Calculated properties

crystal  theory  result
neutral VV center with a back Sn atom in 3C-SiC with 3.25% ¹³C and 0.5% ²⁹Si  Ours   (PBE, 216 sites) and PyCCE  contact coupling a of ¹³C at C1 78.3 MHz; nuclear memories per centre 0.473; Ramsey time T2* 1.28 µs
NV⁻ center in diamond  r²SCAN hyperfine tensor with core polarisation  contact coupling a of ¹³C at C1 146 MHz
VV⁰ in 3C-SiC with side Ge and back Sn at (−1, −1, 0)% strain, 0.7% ¹³C and 3.5% ²⁹Si  Ours   (PBE, 216 sites) and PyCCE  contact coupling a of ¹³C at C1 111 MHz; nuclear memories per centre 0.397; Ramsey time T2* 0.797 µs; Hahn-echo time T2 1.71 ms